Computed values

DFT (r2SCAN) run on Pd9SnSb2 in P4/mmm finished: imaginary dielectric function ε2 (interband only) at 0.5 eV = 51, imaginary dielectric function ε2 (interband only) at 0.75 eV = 16, imaginary dielectric function ε2 (interband only) at 1 eV = 21, imaginary dielectric function ε2 (interband only) at 1.25 eV = 34, imaginary dielectric function ε2 (interband only) at 1.5 eV = 43, imaginary dielectric function ε2 (interband only) at 2 eV = 33
DFT (r2SCAN) run on Rh5Cu in P4/mmm finished: imaginary dielectric function ε2 (interband only) at 3 eV = 15, imaginary dielectric function ε2 (interband only) at 5 eV = 4.2
DFT (r2SCAN) run on SrMgAl2 in Cmcm finished: imaginary dielectric function ε2 (interband only) at 0.5 eV = 58, imaginary dielectric function ε2 (interband only) at 0.75 eV = 35, imaginary dielectric function ε2 (interband only) at 1 eV = 38, imaginary dielectric function ε2 (interband only) at 1.25 eV = 37, imaginary dielectric function ε2 (interband only) at 1.5 eV = 32, imaginary dielectric function ε2 (interband only) at 2 eV = 21
DFT (r2SCAN) run on Zr8Mn in I4/mmm finished: imaginary dielectric function ε2 (interband only) at 0.5 eV = 101, imaginary dielectric function ε2 (interband only) at 0.75 eV = 55, imaginary dielectric function ε2 (interband only) at 1 eV = 46, imaginary dielectric function ε2 (interband only) at 1.25 eV = 35, imaginary dielectric function ε2 (interband only) at 1.5 eV = 27, imaginary dielectric function ε2 (interband only) at 2 eV = 19
DFT (r2SCAN) run on Cu2Zn2Ga in C2/m finished: imaginary dielectric function ε2 (interband only) at 0.5 eV = 59, imaginary dielectric function ε2 (interband only) at 0.75 eV = 33, imaginary dielectric function ε2 (interband only) at 1 eV = 28, imaginary dielectric function ε2 (interband only) at 1.25 eV = 26, imaginary dielectric function ε2 (interband only) at 1.5 eV = 26, imaginary dielectric function ε2 (interband only) at 2 eV = 20
DFT (r2SCAN) run on HfNbMnFe in F-43m finished: imaginary dielectric function ε2 (interband only) at 0.5 eV = 81, imaginary dielectric function ε2 (interband only) at 0.75 eV = 54, imaginary dielectric function ε2 (interband only) at 1 eV = 31, imaginary dielectric function ε2 (interband only) at 1.25 eV = 27, imaginary dielectric function ε2 (interband only) at 1.5 eV = 26, imaginary dielectric function ε2 (interband only) at 2 eV = 31
DFT (r2SCAN) run on TaRh5Zn4 in P4/mmm finished: imaginary dielectric function ε2 (interband only) at 0.5 eV = 75, imaginary dielectric function ε2 (interband only) at 0.75 eV = 49, imaginary dielectric function ε2 (interband only) at 1 eV = 33, imaginary dielectric function ε2 (interband only) at 1.25 eV = 24, imaginary dielectric function ε2 (interband only) at 1.5 eV = 21, imaginary dielectric function ε2 (interband only) at 2 eV = 19
DFT (r2SCAN) run on Pd4Cu3Zn in I4/mmm finished: imaginary dielectric function ε2 (interband only) at 0.5 eV = 15, imaginary dielectric function ε2 (interband only) at 0.75 eV = 18, imaginary dielectric function ε2 (interband only) at 1 eV = 22, imaginary dielectric function ε2 (interband only) at 1.25 eV = 32, imaginary dielectric function ε2 (interband only) at 1.5 eV = 28, imaginary dielectric function ε2 (interband only) at 2 eV = 20
DFT (r2SCAN) run on LaMgNiZn2 in Imm2 finished: imaginary dielectric function ε2 (interband only) at 0.5 eV = 83, imaginary dielectric function ε2 (interband only) at 0.75 eV = 55, imaginary dielectric function ε2 (interband only) at 1 eV = 38, imaginary dielectric function ε2 (interband only) at 1.25 eV = 28, imaginary dielectric function ε2 (interband only) at 1.5 eV = 17, imaginary dielectric function ε2 (interband only) at 2 eV = 18
DFT (r2SCAN) run on Hf4GeAs in P4/mcc finished: imaginary dielectric function ε2 (interband only) at 3 eV = 15, imaginary dielectric function ε2 (interband only) at 5 eV = 9.9
r²SCAN+U run on Sr4CrNb3O12 in Im-3m finished: imaginary dielectric function ε2 (interband only) at 0.5 eV = 0.78, imaginary dielectric function ε2 (interband only) at 0.75 eV = 13, imaginary dielectric function ε2 (interband only) at 1 eV = 6.7, imaginary dielectric function ε2 (interband only) at 1.25 eV = 2.3, imaginary dielectric function ε2 (interband only) at 1.5 eV = 1.0, imaginary dielectric function ε2 (interband only) at 2 eV = 0.19
r²SCAN+rVV10 run on LaZnBi2 in P4/nmm finished: imaginary dielectric function ε2 (interband only) at 3 eV = 21, imaginary dielectric function ε2 (interband only) at 5 eV = 5.8
DFT (r2SCAN) run on LaMg2GaN in Cmcm finished: imaginary dielectric function ε2 (interband only) at 3 eV = 12, imaginary dielectric function ε2 (interband only) at 5 eV = 6.6
DFT (r2SCAN) run on Mg3Sn2 in R-3c finished: imaginary dielectric function ε2 (interband only) at 3 eV = 25, imaginary dielectric function ε2 (interband only) at 5 eV = 3.7
DFT (r2SCAN) run on CaAsP2 in P-1 finished: imaginary dielectric function ε2 (interband only) at 0.5 eV = 0.77, imaginary dielectric function ε2 (interband only) at 0.75 eV = 0.58, imaginary dielectric function ε2 (interband only) at 1 eV = 0.56, imaginary dielectric function ε2 (interband only) at 1.25 eV = 1.0, imaginary dielectric function ε2 (interband only) at 1.5 eV = 5.0, imaginary dielectric function ε2 (interband only) at 2 eV = 7.1
DFT (r2SCAN) run on La2Ir2Ge2C in C2/m finished: imaginary dielectric function ε2 (interband only) at 0.5 eV = 24, imaginary dielectric function ε2 (interband only) at 0.75 eV = 19, imaginary dielectric function ε2 (interband only) at 1 eV = 18, imaginary dielectric function ε2 (interband only) at 1.25 eV = 20, imaginary dielectric function ε2 (interband only) at 1.5 eV = 21, imaginary dielectric function ε2 (interband only) at 2 eV = 17